Calculated properties

With r2SCAN+rVV10, we obtain for an unsupported 6-cation-layer ZrO2 (100) slab cleaved from the monoclinic P21/c phase (2 O removed per 28 Å² of each surface, with 2 F added in place of each) (remark: not checked against measurements) a surface stress along the cell's 5.23 Å edge (positive if tensile) of 5.23 N/m, a surface stress perpendicular to the cell's 5.23 Å edge (positive if tensile) of 1.98 N/m and a magnitude of the shear surface stress along the cell's 5.23 Å edge of 0.01 N/m.